First-principles data

| Crystal | Case | Theory | Remark | Binding energy (positive if bound) relative to 2 separate atoms of interstitial F 6.3 Å into the amorphous InGaZnO4 (Fermi level at the VBM of amorphous InGaZnO4) [eV] |
|---|---|---|---|---|
| V_O + 2 F near the a-Al2O3/a-InGaZnO4 interface | depth in a-InGaZnO4 = 0.2 Å, relative to interface 1 | DFT (r2SCAN) | one site in one model; a lower structure may be missing; not checked against measurements | 1.54 |